DFT results

## Mo2N3 in P6_3/mcm
r2SCAN results
ρ: 7.79 g/cm^3
atomisation energy per atom: 5.56 eV atom⁻¹

## Ba3La13Bi12 in R3
r2SCAN+rVV10 results
ρ: 7.90 g/cm^3
decomposition energy (negative if stable): 49 meV per atom
atomisation energy per atom: 4.42 eV atom⁻¹
D(E_F): 0.60 per eV per atom